Simulation summary

* Ca₃Ni₄As₄ (space group Immm): DFT (r2SCAN) DOS(EF) 0.53 per eV per atom
* ZrIr₅P (space group P4/mmm): DFT (r2SCAN) DOS(EF) 0.42 per eV per atom
* La₂Ag₆Zn (space group P3̄m1): DFT (r2SCAN) DOS(EF) 0.62 per eV per atom
* Hf₃Ag₅ (space group P4/mmm): DFT (r2SCAN) DOS(EF) 0.60 per eV per atom
* UGeS (space group P4/nmm): DFT (r2SCAN) DOS(EF) 0.91 per eV per atom
* Y2Zn2Te (space group R-3m): DFT (r2SCAN) DOS(EF) 0.77 per eV per atom
* Sc₄Co₂CuGa (space group R3̄m): DFT (r2SCAN) DOS(EF) 0.45 per eV per atom
* CaMg9Ag2 (space group I41/amd): DFT (r2SCAN) DOS(EF) 0.46 per eV per atom
* Nb₅W (space group Cmmm): DFT (r2SCAN) DOS(EF) 1.16 per eV per atom
* La₂Y₃Mg₂ (space group Cmmm): DFT (r2SCAN) DOS(EF) 0.95 per eV per atom
* La3CTe2 (space group C2/c): r²SCAN+rVV10 DOS(EF) 0.43 per eV per atom
* MgPd₂Al (space group Fm3̄m): DFT (r2SCAN) DOS(EF) 0.36 per eV per atom
* Ni2AuZn8 (space group C2/m): DFT (r2SCAN) DOS(EF) 0.29 per eV per atom
* CaLaAl₂ (space group Amm2): DFT (r2SCAN) DOS(EF) 0.85 per eV per atom
* TaMoAu (space group P2₁/m): DFT (r2SCAN) DOS(EF) 0.65 per eV per atom
* La3PI3 (space group I4132): r²SCAN+rVV10 DOS(EF) 0.59 per eV per atom
* Ca₂Fe₂Si₂C (space group C2/m): DFT (r2SCAN) DOS(EF) 0.55 per eV per atom
* Sc₃FeIn₃Ge₂ (space group P6̄2m): DFT (r2SCAN) DOS(EF) 0.46 per eV per atom
* Zr₂MnFe (space group P4/mmm): DFT (r2SCAN) DOS(EF) 0.95 per eV per atom
* ordered Ba₀.₃₇₅Sr₀.₆₂₅ (space group Cmmm): DFT (r2SCAN) DOS(EF) 1.09 per eV per atom
* MgRh4Ga3 (space group R-3m): DFT (r2SCAN) DOS(EF) 0.19 per eV per atom
* Mg₃Cu₂Al₇ (space group R3̄m): DFT (r2SCAN) DOS(EF) 0.28 per eV per atom
* Y₂Mn₃FeGe₄ (space group P4̄m2): DFT (r2SCAN) DOS(EF) 0.48 per eV per atom
* ScTiIr (space group P6̄2m): DFT (r2SCAN) DOS(EF) 1.23 per eV per atom